Crystal & Space group & Theory & Result \\
\hline
Y$_3$Pt$_3$InSn$_2$ & Amm2, No. 38 & r2SCAN meta-GGA & energy of formation -1.17 eV/atom \\
Ca$_3$AuZn & C2/m, No. 12 & r2SCAN meta-GGA & unscreened plasma energy of free electrons 3.38 eV; least unscreened plasma energy over polarisations 3.18 eV; lowest plasmon 4.07 eV; width of clear window above plasmon 0.00 eV; plasmonic quality −ε1/ε2 at 633 nm 1.4; sunlight absorbed by an opaque piece 29 % \\
Cs$_3$Th$_2$PuSe$_6$ & C2/m, No. 12 & r2SCAN+rVV10 & mean Bader basin volume (Cs) 37.7 Å³; mean Bader basin volume (Th) 23.4 Å³; mean Bader basin volume (Pu) 23.6 Å³; mean Bader basin volume (Se) 36.9 Å³ \\
Sc$_6$Ru$_5$Al & Immm, No. 71 & r2SCAN meta-GGA & unscreened plasma energy of free electrons 4.00 eV; least unscreened plasma energy over polarisations 3.61 eV; lowest plasmon 12.83 eV; sunlight absorbed by an opaque piece 42 %; daylight through a 10 nm film 32 %; width of hyperbolic range 0.00 eV \\
YAg$_2$ScO$_4$ & P-3m1, No. 164 & r2SCAN meta-GGA & mean electron mass 0.63 m_e \\
Ce$_2$Th$_3$PuP$_6$ & C2/m, No. 12 & HSE06 hybrid DFT & computed band gap 0.00 eV \\
MgFe$_2$Al$_9$ & P6/mmm, No. 191 & r2SCAN meta-GGA & resistivity times mean free path along worst axis 38.9 ×10⁻¹⁶ Ω m² \\
C14 Laves phase ZrTc$_2$ & - & r2SCAN meta-GGA & unscreened plasma energy of free electrons 3.89 eV; least unscreened plasma energy over polarisations 3.77 eV; lowest plasmon 10.49 eV; plasmonic quality −ε1/ε2 at 633 nm 0.26; sunlight absorbed by an opaque piece 34 %; daylight through a 10 nm film 14 % \\